Computed values

crystal; symmetry; system; theory; heat of solution of Hf [eV]; heat of solution of Hf at saturation [eV]; change of volume by one atom of Hf [Å³]
Zr5TiN6; C2/m; Hf in dilute solid solution; DFT-r2SCAN; -3.13; -0.19; 3.8
W7Mo; R-3m; dilute Hf solute; DFT-r2SCAN; -0.19; 0.30; 3.9
A15 Nb3Si; -; Hf in dilute solid solution; DFT-r2SCAN; -0.53; -0.19; 8.4
GaTi8N4; I4/m; dilute Hf solute; DFT-r2SCAN; -0.15; 0.21; 3.7
NiPdSi2; P21/m; Hf in dilute solid solution; DFT-r2SCAN; 0.17; 2.12; 8.1
Ta3W; Immm; Hf in dilute solid solution; DFT-r2SCAN; 0.39; 0.41; 3.1